Computed values

With r²SCAN+rVV10, we obtain for Cs3CdGe2Br9 [P-3m1] an electron mass (in the ab plane) of 0.25 m_e and an electron mass (along c) of 0.18 m_e.

Calculations on orthorhombic Cm(CN2)F [Cmcm, #63] with DFT-r2SCAN yield an electron mass (along b) of 1.2 m_e, an electron mass (along c) of 1.2 m_e and an electron mass (along a) of 2.4 m_e.

Calculations on monoclinic C14H19NO3 [P2_1, #4] with r²SCAN+rVV10 yield an electron mass (along b) of 9.9 m_e and an electron mass (at 2° from a) of 41 m_e.

Calculations on Sr2CuNSe [P4/mmm] with DFT-r2SCAN yield an electron mass (in the ab plane) of 0.75 m_e and an electron mass (along c) of 0.19 m_e.